orthorhombic Ru₃CuNi₂Pt₂ in #69 by r²SCAN -> mean Ru–neighbor distance (12 nearest neighbors) 2.645 angstrom